First-principles data

Ir₅Sn₇ in I4mm, no. 107, at 300 K | DFT-r2SCAN (remark: metallic, and in good metals electrons carry most of the heat; the lattice part leaves out scattering by electrons, so may be too high) | Wiedemann–Franz electronic thermal conductivity at 300 K 12 W m-1 K-1 | phonon thermal conductivity in the a direction inside one 100 nm grain 1.8 W m-1 K-1 | single-grain lattice thermal conductivity κl (b axis, 100 nm grain) 1.8 W m-1 K-1 | single-grain lattice thermal conductivity κl (c axis, 100 nm grain) 1.7 W m-1 K-1
Nb₂C in P3̄m1, no. 164, at 300 K | DFT-r2SCAN (remark: metallic, and in good metals electrons carry most of the heat; the lattice part leaves out scattering by electrons, so may be too high) | Wiedemann–Franz electronic thermal conductivity at 300 K 32 W m-1 K-1 | κL,a 230 W m-1 K-1 | b-direction phonon thermal conductivity kph 230 W m-1 K-1 | c-axis phonon thermal conductivity kph 54 W m-1 K-1; vs experiment: Nb2C (hcp, P63/mmc): thermal conductivity 17 W/(m K) (296 K)